crystal; space group; system; method; remark; result
Pb2CdO2Cl2; C2/m; hole-type charge carriers; HSE06 + SOC; -; "Seebeck coefficient at 300 K and a carrier concentration of 1e+18 cm⁻³ 553 μV K⁻¹; Seebeck coefficient at 300 K and a carrier concentration of 1e+19 cm⁻³ 356 μV K⁻¹; Seebeck coefficient at 300 K and a carrier concentration of 1e+20 cm⁻³ 178 μV K⁻¹; Seebeck coefficient at 300 K and a carrier concentration of 1e+21 cm⁻³ 78 μV K⁻¹"
MgZn2Se3; Cc; -; DFT (r2SCAN); -; "wavenumber ν̃ of the most intense IR line 288 cm^-1; infrared intensity I_IR of the strongest IR-active phonon 198 km/mol; ΣI_IR 1275 km/mol; max. polar LO freq. 316 cm^-1"
LaAgMo2O8 (silver lanthanum molybdate); I-4; hole-type charge carriers; HSE06 + SOC; The holes are so heavy that they may hop rather than move in bands, which the calculation assumes; "Seebeck coefficient at 600 K and a carrier concentration of 1e+18 cm⁻³ 812 μV K⁻¹; Seebeck coefficient at 600 K and a carrier concentration of 1e+19 cm⁻³ 614 μV K⁻¹; Seebeck coefficient at 600 K and a carrier concentration of 1e+20 cm⁻³ 416 μV K⁻¹; Seebeck coefficient at 600 K and a carrier concentration of 1e+21 cm⁻³ 222 μV K⁻¹"
DyPtSb; F-43m; -; hybrid DFT (HSE06); -; "ion-clamped dielectric constant 15.7; optical refractive index 3.97; n_max − n_min 0.000; below-bandgap Fresnel reflectance 0.357; electronic polarizability 14.0 Å³ per formula unit"
WMo2Se6; P-6m2; -; r2SCAN and r2SCAN+rVV10; -; max. polar LO freq. 355 cm^-1
Mg2ZnCrN4; I-42m; -; DFT (r2SCAN); -; "11 component of the elastic stiffness tensor in Voigt notation 212 GPa; 12 component of the elastic stiffness tensor in Voigt notation 112 GPa; 13 component of the elastic stiffness tensor in Voigt notation 116 GPa; 33 component of the elastic stiffness tensor in Voigt notation 210 GPa; 44 component of the elastic stiffness tensor in Voigt notation 80.4 GPa; 66 component of the elastic stiffness tensor in Voigt notation 89.9 GPa"
Al(OH)3 (aluminum hydroxide); P2_12_12_1; -; DFT (r2SCAN); signs depend on the cell's orientation; "EO coefficient r41 0.30 pm/V; EO coefficient r63 -0.26 pm/V; EO coefficient r52 0.24 pm/V"
Au; Fm-3m; -; DFT (r2SCAN); -; √⟨u²⟩ per Cartesian component for Au at 0 K 0.036 Å